Calculated properties

[r2SCAN+rVV10] clean Si0.5Ge0.5(100)-p(2×2) with buckled dimers, surface Si atom (bonded to 3 Ge, and to C of the adsorbate; 0.4 Å below the adsorbate-free surface's top heavy atom) beside reacted InMe3 (split into CH3In (on Ge and Si), CH3 (on Ge) and CH3 (on Si)), surface coverage 0.82 nm⁻² (remark: one random arrangement of the alloy; other products may be lower): shortest bond length Si-Ge = 2.39 Å, longest bond length Si-Ge = 2.46 Å, bond length Si-C (to the adsorbate) = 1.88 Å